{"formula": "sapphire (aluminum oxide)", "case": "Ga(Al)-Ti(Al) pair", "xc": "DFT-r2SCAN", "metastable ε(-/2-) − Ev [eV]": 6.91, "metastable ε(2-/3-) − Ev [eV]": 6.99}